Simulation summary

## KErS2 (R-3m)
r2SCAN+rVV10 results
remark: 4f levels left out
pressure coefficient of the band gap dE_g/dP: -46.3 meV/GPa
theoretical volumetric deformation potential of the energy gap: 2.38 eV
theoretical volume deformation potential of the minimum direct band gap: 2.34 eV
B: 51.4 GPa

## AgIrF5 (C2/c)
r2SCAN meta-GGA results
pressure coefficient of the band gap dE_g/dP: -8.0 meV/GPa
theoretical volumetric deformation potential of the energy gap: 0.22 eV
theoretical volume deformation potential of the minimum direct band gap: -0.35 eV
normalized volume derivative of the magnetic moment, (V/M)(dM/dV): 0.22
B: 27.7 GPa

## CsYP4O12 (P21/c)
r2SCAN meta-GGA results
pressure coefficient of the band gap dE_g/dP: 76.8 meV/GPa
theoretical volumetric deformation potential of the energy gap: -4.75 eV
theoretical volume deformation potential of the minimum direct band gap: -4.82 eV
B: 61.8 GPa

## C10H14B2CdCl4N2O4 (P-1)
r2SCAN+rVV10 results
pressure coefficient of the band gap dE_g/dP: 73.8 meV/GPa
theoretical volumetric deformation potential of the energy gap: -1.24 eV
theoretical volume deformation potential of the minimum direct band gap: 0.96 eV
B: 16.8 GPa

## C9H6O (P212121)
r2SCAN+rVV10 results
pressure coefficient of the band gap dE_g/dP: -154 meV/GPa
theoretical volumetric deformation potential of the energy gap: 1.69 eV
theoretical volume deformation potential of the minimum direct band gap: 1.59 eV
B: 11.0 GPa

## melilite Sr2CoGe2O7
r2SCAN+U results
pressure coefficient of the band gap dE_g/dP: 2.0 meV/GPa
theoretical volumetric deformation potential of the energy gap: -0.17 eV
theoretical volume deformation potential of the minimum direct band gap: -0.09 eV
normalized volume derivative of the magnetic moment, (V/M)(dM/dV): 0.01
B: 85.0 GPa

## CuFeAu2O6 (C2/c)
r2SCAN+U results
pressure coefficient of the band gap dE_g/dP: 3.7 meV/GPa
theoretical volumetric deformation potential of the energy gap: -0.50 eV
theoretical volume deformation potential of the minimum direct band gap: -0.65 eV
normalized volume derivative of the magnetic moment, (V/M)(dM/dV): 0.10
B: 134 GPa

## Pb2TeO5 (C2/c)
r2SCAN meta-GGA results
pressure coefficient of the band gap dE_g/dP: 2.8 meV/GPa
theoretical volumetric deformation potential of the energy gap: -0.22 eV
theoretical volume deformation potential of the minimum direct band gap: -0.23 eV
B: 78.1 GPa